First-principles data

| Crystal | Symmetry | System | Theory | Remark | Result |
|---|---|---|---|---|---|
| Sn₄Pt₂Fe | P1̄, triclinic | - | DFT-PBEsol | - | electronic DOS in a window of about ±0.4 eV centered on the Fermi energy 0.497 states/eV per atom; highest spin moment of any atom 2.290 Bohr magnetons |
| NbTaB₂ | P4/mmm, tetragonal | - | WC | - | electronic DOS in a window of about ±0.4 eV centered on the Fermi energy 0.215 states/eV per atom |
| Ta₃Ti₃Ge₄ | C2, monoclinic | As atom occupying a Ge lattice site (site 2 of 3), 1 out of 12 | vdW-DF3-opt1 | - | electronic DOS in a window of about ±0.4 eV centered on the Fermi energy 0.402 states/eV per atom |
| Al₂Co₂Ge | P3̄m1, trigonal | neutral Ge-on-Al antisite defect, 30-atom simulation cell | mBEEF | - | electronic DOS in a window of about ±0.4 eV centered on the Fermi energy 0.556 states/eV per atom |
| VCr2Co5 | I4/mmm | - | SOGGA11 | - | electronic DOS in a window of about ±0.4 eV centered on the Fermi energy 1.303 states/eV per atom |
| TiVC | I-4m2 | neutral C vacancy (next to 4 Ti and 2 V), 30-atom cell | r²SCAN+D3(BJ)-ATM | doubtful: the average over energy may be far from the value at the Fermi level itself, and can even change the other way | electronic DOS in a window of about ±0.4 eV centered on the Fermi energy 0.684 states/eV per atom |
| Al₂Zn₂Y | I4/mmm, tetragonal | Ga atom occupying an Al lattice site, 1 out of 10 | DFT-HSE06 | - | electronic DOS in a window of about ±0.4 eV centered on the Fermi energy 0.221 states/eV per atom |
| Ni₂H | P3̄m1, trigonal | neutral interstitial C, 27-atom simulation cell | HSE03 | - | electronic DOS in a window of about ±0.4 eV centered on the Fermi energy 0.336 states/eV per atom; spin polarization near the Fermi level -32.22 %; total spin moment ms of the cell 7.222 Bohr magnetons; highest spin moment of any atom 0.729 Bohr magnetons |